First-principles data

PW6B95-D3(BJ)//ωB97X-D3(BJ) predicts that the oxidative addition PtCl2(CO)(g) + Si2H6(g) → Pt(SiH3)2Cl2(CO)(g) (remark: the same calculation in ωB97M-V missed its lab check on transition metals' reaction enthalpies; a species has a lower, rearranged form) has a reaction enthalpy ΔH_r (298 K) of -167.7 kJ/mol.
r2SCAN-D4//PBE0-D3(BJ) gives the gas-phase reaction Zr(N(CH3)2)4 → Zr(CH3NCH2)(N(CH3)2)2 + HN(CH3)2 (remark: not checked against measurements) a heat of reaction, ΔH, at 298 K of 230.4 kJ/mol.
ωB97M-V//ωB97X-D3(BJ) gives the gas-phase ligand exchange ZrF4 + SiH2Cl2 → ZrClF3 + SiH2ClF (remark: not checked against measurements) a reaction enthalpy ΔH_r (298 K) of -20.6 kJ/mol, a molar Gibbs energy change on reaction at 100 °C and a pressure of 1 bar of -26.6 kJ/mol, a molar Gibbs energy change on reaction at 200 °C and a pressure of 1 bar of -28.1 kJ/mol, a molar Gibbs energy change on reaction at 300 °C and a pressure of 1 bar of -29.5 kJ/mol and a molar Gibbs energy change on reaction at 400 °C and a pressure of 1 bar of -30.8 kJ/mol.
ωB97M-V//PBE0-D3(BJ) gives the gas-phase reaction cyclo[CH(CH2CH3)CH2CH2CH2CH2CH2] → cyclo[C(CHCH3)CH2CH2CH2CH2CH2] + H2 (remark: not checked against measurements) a heat of reaction, ΔH, at 298 K of 119.8 kJ/mol.
ωB97M-V//ωB97X-D3(BJ) gives the gas-phase reaction MoO2Br2 + SiH3OH → MoO2(OSiH3)Br + HBr (second reactant: a molecular model of a lone silanol, in its smallest model; surface modeled: silica) (remark: not checked against measurements) a reaction enthalpy ΔH_r (298 K) of 0.6 kJ/mol, a molar Gibbs energy change on reaction at 100 °C and a pressure of 1 bar of 3.7 kJ/mol, a molar Gibbs energy change on reaction at 200 °C and a pressure of 1 bar of 5.3 kJ/mol, a molar Gibbs energy change on reaction at 300 °C and a pressure of 1 bar of 7.0 kJ/mol and a molar Gibbs energy change on reaction at 400 °C and a pressure of 1 bar of 8.7 kJ/mol.
ωB97M-V//PBE0-D3(BJ) gives the gas-phase reaction Zr(NEtMe)4 → ZrH(NEtMe)3 + MeN=CHMe (remark: not checked against measurements) a ΔrH(298 K) of 161.1 kJ/mol, a reaction free energy at 298 K and 1 bar of 112 kJ/mol, a reaction free energy at 500 K and 1 bar of 75 kJ/mol and a reaction free energy at 700 K and 1 bar of 38 kJ/mol.
r2SCAN-D4//PBE0-D3(BJ) gives the gas-phase reaction SiH2(NEt2)2 + HF → SiHF(NEt2)2 + H2 a ΔrH(298 K) of -156.4 kJ/mol.
PBE0-D3(BJ) gives the gas-phase reaction GeCl3(OiPr) → GeHCl3 + Me2CO (remark: not checked against measurements) a ΔrH(298 K) of 87.0 kJ/mol and a reaction entropy at a temperature of 298 K and a pressure of 1 bar of 176 J/(mol K).
r2SCAN-D4//ωB97X-D3(BJ) gives the gas-phase reaction Si(CH3)3(NHSi(CH3)3) + Si(CH3)(OSiH3)3 → Si(CH3)4 + Si(CH3)3(NHSi(OSiH3)3) (second reactant: a molecular model of a methyl; surface modeled: a low-k organosilicate) (remark: not checked against measurements) a reaction enthalpy ΔH_r (298 K) of -11.7 kJ/mol.
rev-vdW-DF2//PBE0-D3(BJ) predicts that the gas-phase reaction Al(CH3CH(CH2)CH3)2Cl → AlH(CH3CH(CH2)CH3)Cl + CH3C(CH2)CH3 (remark: the same calculation in ωB97M-V missed its lab check) has a heat of reaction, ΔH, at 298 K of 98.4 kJ/mol.
CCSD(T)//PBE0-D3(BJ) predicts that the gas-phase reaction SiI4 → SiI2 + I2 (remark: not checked against measurements) has a heat of reaction, ΔH, at 298 K of 277.8 kJ/mol.
rev-vdW-DF2//PBE0-D3(BJ) predicts that the gas-phase reaction Ru(EtCp)(dmpd) → Ru(EtCp) + dmpd (dmpd: 2,4-dimethylpentadienyl) (remark: not checked against measurements) has a heat of reaction, ΔH, at 298 K of 508.4 kJ/mol.
PBE0-D3(BJ)//ωB97X-D3(BJ) gives the metathesis reaction TaCl5 + AlH(CH3)2 → TaHCl4 + Al(CH3)2Cl in the gas phase (remark: not checked against measurements) a reaction enthalpy ΔH_r (298 K) of -51.2 kJ/mol.
r2SCAN-D4//ωB97X-D3(BJ) predicts that the gas-phase abstraction pathway from HfI4 + CH3 to HfI3 + CH3I (remark: the same calculation in ωB97M-V missed its lab check on transition metals' reaction enthalpies; strong spin-orbit coupling is left out) has a reaction enthalpy ΔH_r (298 K) of 126.5 kJ/mol.
PW6B95-D3(BJ)//ωB97X-D3(BJ) predicts that the protonolysis reaction WCl5 + (CH3)2NNH2 → W(CH3N(CH3)NH)Cl4 + HCl in the gas phase (remark: the same calculation in ωB97M-V missed its lab check on transition metals' reaction enthalpies; strong spin-orbit coupling is left out) has a reaction enthalpy ΔH_r (298 K) of -57.9 kJ/mol.
r2SCAN+rVV10//PBE0-D3(BJ) gives the gas-phase reaction Al(CH3)BrCl → Al(CH3)Cl + Br (remark: not checked against measurements) a heat of reaction, ΔH, at 298 K of 421.9 kJ/mol.
PBE0-D3(BJ)//ωB97X-D3(BJ) gives the gas-phase abstraction pathway from AlF3 + SiH3 to AlF2 + SiH3F a reaction enthalpy ΔH_r (298 K) of 15.7 kJ/mol.
r2SCAN-D4//ωB97X-D3(BJ) gives the reaction of BCl3 with HCOOH to form BCl2OCHO and HCl in the gas phase a reaction enthalpy ΔH_r (298 K) of -11.4 kJ/mol.
optB88-vdW//PBE0-D3(BJ) predicts that the gas-phase reaction CH3CH(CH3)NHCCH → CH3CHCH3 + CHCNH (remark: not checked against measurements) has a heat of reaction, ΔH, at 298 K of 253.0 kJ/mol.
ωB97M-V//ωB97X-D3(BJ) gives the gas-phase abstraction GeH4 + OH → GeH3 + H2O a reaction enthalpy ΔH_r (298 K) of -134.9 kJ/mol, a molar Gibbs energy change on reaction at 100 °C and a pressure of 1 bar of -141.5 kJ/mol, a molar Gibbs energy change on reaction at 200 °C and a pressure of 1 bar of -143.3 kJ/mol, a molar Gibbs energy change on reaction at 300 °C and a pressure of 1 bar of -144.9 kJ/mol and a molar Gibbs energy change on reaction at 400 °C and a pressure of 1 bar of -146.5 kJ/mol.
ωB97M(2)//PBE0-D3(BJ) gives the gas-phase reaction InMe2(nPr) → InHMe2 + propene (remark: not checked against measurements) a ΔrH(298 K) of 93.1 kJ/mol.
CCSD(T)//ωB97X-D3(BJ) predicts that the gas-phase oxygen transfer CoCp(CO) + N2O → CoOCp(CO) + N2 (remark: the same calculation in ωB97M-V missed its lab check on transition metals' reaction enthalpies; a large T1 diagnostic; a species has a lower, rearranged form) has a reaction enthalpy ΔH_r (298 K) of -180.0 kJ/mol.
PW6B95-D3(BJ)//ωB97X-D3(BJ) predicts that the gas-phase reaction Hf(N(CH3)2)3Cp + HOSiH2OSiH2OH → Hf(OSiH2OSiH2OH)(N(CH3)2)2Cp + HN(CH3)2 (second reactant: a molecular model of a pair of neighbouring silanols; surface modeled: silica) (remark: not checked against measurements) has a reaction enthalpy ΔH_r (298 K) of -125.9 kJ/mol.
r2SCAN+rVV10//PBE0-D3(BJ) predicts that the gas-phase reaction Zn(C2H5)I → ZnHI + C2H4 (remark: not checked against measurements) has a heat of reaction, ΔH, at 298 K of 115.9 kJ/mol.
r2SCAN-D4//ωB97X-D3(BJ) (ωB97X-V for some structures) gives the gas-phase reaction MoOF4 + Si(NH2)4 → Mo(NHSi(NH2)3)(OH)F4 (second reactant: a molecular model of an amino group; surface modeled: silicon nitride) (remark: not checked against measurements; a species has a lower, rearranged form) a reaction enthalpy ΔH_r (298 K) of 13.1 kJ/mol.
ωB97M-V//PBE0-D3(BJ) gives the gas-phase reaction InH2(CF3) → InH + CHF3 (remark: not checked against measurements) a ΔrH(298 K) of -24.7 kJ/mol, a reaction free energy at 298 K and 1 bar of -58 kJ/mol, a reaction free energy at 500 K and 1 bar of -81 kJ/mol and a reaction free energy at 700 K and 1 bar of -102 kJ/mol.
ωB97M-V//ωB97X-D3(BJ) gives the gas-phase protolysis Mo(CH2CHCH2)Cp(CO)2 + N2H4 → Mo(NH2NH)Cp(CO)2 + CH3CHCH2 (remark: this method missed its lab check on transition metals' reaction enthalpies) a reaction enthalpy ΔH_r (298 K) of 13.4 kJ/mol, a molar Gibbs energy change on reaction at 100 °C and a pressure of 1 bar of 5.4 kJ/mol, a molar Gibbs energy change on reaction at 200 °C and a pressure of 1 bar of 3.1 kJ/mol, a molar Gibbs energy change on reaction at 300 °C and a pressure of 1 bar of 0.9 kJ/mol and a molar Gibbs energy change on reaction at 400 °C and a pressure of 1 bar of -1.4 kJ/mol.
r2SCAN-D4//PBE0-D3(BJ) predicts that the gas-phase reaction MoBr4 → MoBr3 + Br (remark: not checked against measurements) has a heat of reaction, ΔH, at 298 K of 301.0 kJ/mol.
ωB97M-V//PBE0-D3(BJ) gives the gas-phase reaction MoI4 + NH3 → MoI3(NH2) + HI (remark: not checked against measurements) a ΔrH(298 K) of 48.5 kJ/mol, a reaction free energy at 298 K and 1 bar of 40 kJ/mol, a reaction free energy at 500 K and 1 bar of 33 kJ/mol and a reaction free energy at 700 K and 1 bar of 25 kJ/mol.
ωB97M(2)//PBE0-D3(BJ) predicts that the gas-phase reaction SiH2I2 + NH3 → SiH2I(NH2) + HI has a ΔrH(298 K) of 16.2 kJ/mol.
CCSD(T)//ωB97X-D3(BJ) gives the silylation channel of the gas-phase RhCl(CO)2 + SiH4 reaction leading to Rh(SiH3)(CO)2 + HCl (remark: not checked against measurements) a reaction enthalpy ΔH_r (298 K) of 24.4 kJ/mol.
r2SCAN-D4//PBE0-D3(BJ) predicts that the gas-phase reaction La(iPr-fmd)3 + NH3 → La(NH2)(iPr-fmd)2 + HiPr-fmd (iPr-fmd: N,N'-diisopropylformamidinato) (remark: not checked against measurements) has a ΔrH(298 K) of 106.1 kJ/mol.